Simulation summary

bare Cu(111), reaction Ru(EtCp)2 → C14H17Ru* + H* (by C-H scission; Ru(EtCp)2 = bis(ethylcyclopentadienyl)ruthenium) at a full inhibitor layer of butanethiol (bound by BuSH → C4H9S* + ½ H2; 6.1 per nm²), less one molecule per cell,, 1.48 nm² cell
functional: r2SCAN+rVV10
remark: an unconfirmed saddle
atoms-in-molecules (AIM) charge of the reacting Cu atom at the transition state: 0.19 e
atoms-in-molecules (AIM) charge of the reacting C atom at the transition state: -0.19 e
atoms-in-molecules (AIM) charge of the reacting H atom at the transition state: -0.13 e

Cu native-oxide surrogate, Cu₂O(100) with 5.6 bridging OH per square nanometer, reaction WF6 → WF5* + F* (with one of the surface's OH pulled off it and onto the W in the product's settled form, so that the unit has no bond to the surface), simulation cell cross-section 1.43 nm²
functional: r2SCAN+rVV10
atoms-in-molecules (AIM) charge of the reacting Cu atom at the transition state: 0.64 e
atoms-in-molecules (AIM) charge of the reacting O atom at the transition state: -1.17 e
atoms-in-molecules (AIM) charge of the reacting W atom at the transition state: 3.23 e
atoms-in-molecules (AIM) charge of the reacting F atom at the transition state: -0.74 e

CuCl₂(001), ligand transfer Cl* + HCOOH → HCOO* + HCl, which hands HCOO to a top Cu atom (originally bonded to 4 Cl), 1.67 nm^2 surface supercell
functional: r2SCAN+rVV10
remark: a lower magnetic state may exist; the saddle may be that of another motion
atomic charge of the reacting Cu atom at the transition state from Bader analysis: 1.06 e
atomic charge of the reacting Cl atom at the transition state from Bader analysis: -0.52 e
atomic charge of the reacting H atom at the transition state from Bader analysis: 0.47 e